| crystal | system | functional | remark | result |
|---|---|---|---|---|
| 2-cation-layer free-standing (110) slab of α-PbO₂-structured SnO₂ (Pbcn) | indexed on a 4.7 × 5.7 × 5.2 Å cell, bare | r2SCAN+rVV10 | not checked against measurements | average bond length d_avg in cation layer 1 from the surface (mean of both sides of the slab) 2.041 Å |
| polar o-phase (Pca21) Hf₀.₅Zr₀.₅O₂ (111) film with 10 layers of metal ions and vacuum on both sides | polar axis c, Hf and Zr in alternate planes, bare | r2SCAN+rVV10 | not checked against measurements | average bond length in cation layer 1 from the positive polar surface 2.109 Å; average bond length in cation layer 2 from the positive polar surface 2.130 Å; average bond length in cation layer 3 from the positive polar surface 2.131 Å; average bond length in cation layer 4 from the positive polar surface 2.131 Å; average bond length in cation layer 5 from the positive polar surface 2.131 Å; average bond length in cation layer 6 from the positive polar surface 2.130 Å |
| unsupported 8-cation-layer HfO₂ (-101) slab cleaved from the monoclinic P21/c phase | with 3 NH3 taken up on each face per 35 Å² cell | r2SCAN+rVV10 | not checked against measurements | average bond length d_avg in cation layer 1 from the surface (mean of both sides of the slab) 2.130 Å; average bond length d_avg in cation layer 2 from the surface (mean of both sides of the slab) 2.128 Å; average bond length d_avg in cation layer 3 from the surface (mean of both sides of the slab) 2.126 Å; average bond length d_avg in cation layer 4 from the surface (mean of both sides of the slab) 2.125 Å |
| c-CeO₂(110) (fluorite, Fm-3m, free-standing slab, 8 cation layers) | with 2 NH3 taken up on each face per 42 Å² cell | r2SCAN+rVV10 | not checked against measurements | average bond length d_avg in cation layer 1 from the surface (mean of both sides of the slab) 2.287 Å; average bond length d_avg in cation layer 2 from the surface (mean of both sides of the slab) 2.353 Å; average bond length d_avg in cation layer 3 from the surface (mean of both sides of the slab) 2.347 Å; average bond length d_avg in cation layer 4 from the surface (mean of both sides of the slab) 2.350 Å |
| 6-cation-layer rutile (P42/mnm) GeO₂(110) slab in vacuum | 2×1 cell, bare | r2SCAN+rVV10 | not checked against measurements | average bond length d_avg in cation layer 1 from the surface (mean of both sides of the slab) 1.871 Å; average bond length d_avg in cation layer 2 from the surface (mean of both sides of the slab) 1.886 Å; average bond length d_avg in cation layer 3 from the surface (mean of both sides of the slab) 1.887 Å |